DFT results

gaseous BCl2Br, name: bromodichloroborane
functional: ωB97X-D3(BJ)
Hirshfeld charge on the B atom: 0.14 e
Hirshfeld charge on each Cl atom: -0.05 e
Hirshfeld charge on the Br atom: -0.04 e

gaseous BBr, name: boron monobromide
functional: ωB97X-D3(BJ)
Hirshfeld charge on the B atom: -0.01 e
Hirshfeld charge on the Br atom: 0.01 e

gaseous BMe2⁻, singlet, anion of: dimethylboron
functional: ωB97X-D3(BJ)
Hirshfeld charge on the B atom: -0.42 e
Hirshfeld charge on each methyl ligand: -0.29 e

gaseous BF(OH), name: fluoro(hydroxo)boron
functional: ωB97X-D3(BJ)
Hirshfeld charge on the B atom: 0.20 e
Hirshfeld charge on the F atom: -0.14 e
Hirshfeld charge on the hydroxo ligand: -0.06 e
Hirshfeld spin population on the B atom: 0.80
Hirshfeld spin population on the F atom: 0.09
Hirshfeld spin population on the hydroxo ligand: 0.12

gaseous BCl(NEtMe)⁻, singlet, anion of: chloro(ethylmethylamido)boron
functional: ωB97X-D3(BJ)
Hirshfeld charge on the B atom: -0.36 e
Hirshfeld charge on the Cl atom: -0.33 e
Hirshfeld charge on the ethylmethylamido ligand: -0.31 e

gaseous BH2(OEt)⁺, doublet, cation of: ethoxyborane
functional: ωB97X-D3(BJ)
Hirshfeld charge on the B atom: 0.37 e
Hirshfeld charge on each lone H on the central B: 0.09 e
Hirshfeld charge on the ethoxo ligand: 0.46 e
Hirshfeld spin population on the B atom: 0.11
Hirshfeld spin population on each lone H on the central B: 0.17
Hirshfeld spin population on the ethoxo ligand: 0.55

gaseous B(OH)2, name: dihydroxoboron
functional: ωB97X-D3(BJ)
Hirshfeld charge on the B atom: 0.15 e
Hirshfeld charge on each hydroxo ligand: -0.08 e
Hirshfeld spin population on the B atom: 0.77
Hirshfeld spin population on each hydroxo ligand: 0.12

gaseous BH2(OiPr)⁺, doublet, cation of: isopropoxyborane
functional: ωB97X-D3(BJ)
Hirshfeld charge on the B atom: 0.35 e
Hirshfeld charge on each lone H on the central B: 0.08 e
Hirshfeld charge on the isopropoxo ligand: 0.50 e
Hirshfeld spin population on the B atom: 0.11
Hirshfeld spin population on each lone H on the central B: 0.15
Hirshfeld spin population on the isopropoxo ligand: 0.57

gaseous BH2(tBu)⁺, doublet, rearranged, cation of: (tert-butyl)borane
functional: ωB97X-D3(BJ)
Hirshfeld charge on the B atom: 0.19 e
Hirshfeld spin population on the B atom: 0.22

gaseous B(OH)3⁺, doublet, cation of: trihydroxyborane
functional: ωB97X-D3(BJ)
Hirshfeld charge on the B atom: 0.46 e
least positive Hirshfeld charge on one hydroxo ligand: 0.07 e
most positive Hirshfeld charge on one hydroxo ligand: 0.26 e
Hirshfeld spin population on the B atom: 0.01
lowest Hirshfeld spin population on one hydroxo ligand: 0.00
highest Hirshfeld spin population on one hydroxo ligand: 0.53

gaseous BHBr⁻, singlet, anion of: bromohydridoboron
functional: ωB97X-D3(BJ)
Hirshfeld charge on the B atom: -0.45 e
Hirshfeld charge on the H atom: -0.15 e
Hirshfeld charge on the Br atom: -0.40 e

gaseous BCl(OMe)⁻, singlet, anion of: chloro(methoxo)boron
functional: ωB97X-D3(BJ)
Hirshfeld charge on the B atom: -0.33 e
Hirshfeld charge on the Cl atom: -0.39 e
Hirshfeld charge on the methoxo ligand: -0.29 e

gaseous B(SiH3), name: (silyl)boron
functional: ωB97X-D3(BJ)
remark: a structure keeps a stray imaginary mode
Hirshfeld charge on the B atom: -0.02 e
Hirshfeld charge on the silyl ligand: 0.02 e

gaseous BCl2(StBu)⁻, doublet, anion of: (tert-butanethiolato)dichloroborane
functional: ωB97X-D3(BJ)
Hirshfeld charge on the B atom: -0.11 e
Hirshfeld charge on each Cl atom: -0.25 e
Hirshfeld charge on the tert-butanethiolato ligand: -0.37 e
Hirshfeld spin population on the B atom: 0.58
Hirshfeld spin population on each Cl atom: 0.10
Hirshfeld spin population on the tert-butanethiolato ligand: 0.21